PBEsol ΔSCF on r²SCAN+rVV10 geometries gives a Cl atom (bonded to Mo) of intact adsorbed MoO2Cl2 on hydroxylated m-HfO2(001) at a bridging OH coverage of 7.6 nm⁻² (coverage 0.95 per nm²) (remark: not checked against measurements) an EB(Cl 2p3/2) − EB(Cl 2p3/2, Cl bonded to Mo in MoO2Cl2 gas) of -2.30 eV. RPBE ΔSCF on r²SCAN+rVV10 geometries predicts that a Cl atom (bonded to Ge) of intact adsorbed GeCl4 on pristine iridium (111) substrate (coverage 0.98 per nm²) (remark: not checked against measurements; partly dissociated, with a bond stretched by over 18%; at best metastable, as a reacted form is lower; a charge-transfer final state, so the main line may lie higher) has a Cl 2p3/2 BE shift (after adding the work function of the surface without adsorbates, reference: Cl attached to Ge in GeCl4 vapor) of -2.90 eV. PBEsol ΔSCF on r²SCAN+rVV10 geometries predicts that a Cl atom (bonded to Ta, and to Co of the surface; one of 2 alike) of intact adsorbed TaCl5 on bare Co(0001) (coverage 1.19 per nm²) (remark: not checked against measurements) has a ΔEB(Cl 2p3/2) + Φ(adsorbate-free surface), relative to the average over 5 Cl bonded to Ta in gaseous TaCl5 of -2.03 eV. HSE06 ΔSCF on r²SCAN+rVV10 geometries gives a Cl atom (in Cl3HOV; bonded to V; one of 2 alike) of the adsorbed product of the step O-H* + VOCl3 → O-VCl3(OH)* on OH-terminated α-cristobalite SiO2(101) bearing 4.9 single Si–OH groups per square nanometer (coverage 0.61 per nm²) (remark: not checked against measurements; the product may have lower forms) an EB(Cl 2p3/2) − EB(Cl 2p3/2, Cl bonded to V in VOCl3 gas) of -1.64 eV. r²SCAN ΔSCF on r²SCAN+rVV10 geometries predicts that a Cl atom (in Cl3Si; bonded to Si, and to Zr of the surface; Cl-Si 2.26 Å, Cl-surface Zr 2.66 Å) of the adsorbed product of the step SiCl3* → SiCl2* + Cl* (earlier: Si2Cl6 dissociates at its bond to SiCl3; SiCl3 = trichlorosilyl) on clean monoclinic ZrO2(-111) slab (coverage 0.75 per nm²) (remark: not checked against measurements; the product may have lower forms) has an EB(Cl 2p3/2) − EB(Cl 2p3/2, Cl bonded to Si in Si2Cl6 gas) of -2.34 eV, an initial-state component of the Cl 2p3/2 binding energy shift with respect to Cl bound to Si in gaseous Si2Cl6 of -0.76 eV and an electronic relaxation part of the chlorine 2p3/2 XPS shift, referenced to Cl attached to Si in Si2Cl6 vapour of -1.58 eV. PBEsol ΔSCF on r²SCAN+rVV10 geometries predicts that a Cl atom (bonded to Al, and to Ge of the surface) of intact adsorbed AlCl3 on bare Ge(100), with buckled dimers (p(2×2)) (coverage 0.78 per nm²) (remark: not checked against measurements) has an EB(Cl 2p3/2) − EB(Cl 2p3/2, Cl bonded to Al in AlCl3 gas) of -2.50 eV. RPBE ΔSCF on r²SCAN+rVV10 geometries gives a Cl atom (in AlCl2; bonded to Al) of the adsorbed product of the step AlCl3 → AlCl2* + Cl* on pristine aluminum (111) substrate (coverage 0.91 per nm²) (remark: not checked against measurements; the product may have lower forms) a Cl 2p3/2 BE shift (after adding the work function of the surface without adsorbates, reference: Cl attached to Al in AlCl3 vapor) of -3.52 eV. r²SCAN ΔSCF on r²SCAN+rVV10 geometries gives a Cl atom (in Cl2HSi; bonded to Si; Cl-Si 2.04 Å) of reacted SiHCl3 (split into Cl2HSi (on O) and Cl (on Zn)) on hydroxyl-covered wurtzite-type ZnO(0001) bearing 5.6 bridge-bonded OH groups per square nanometer (coverage 0.92 per nm²) (remark: not checked against measurements; the slab has an unscreened polarization field; other products may be lower) an EB(Cl 2p3/2) − EB(Cl 2p3/2, Cl bonded to Si in SiHCl3 gas) of -3.18 eV, an initial-state component of the Cl 2p3/2 binding energy shift with respect to Cl bound to Si in gaseous SiHCl3 of -2.13 eV and an electronic relaxation part of the chlorine 2p3/2 XPS shift, referenced to Cl attached to Si in SiHCl3 vapour of -1.05 eV.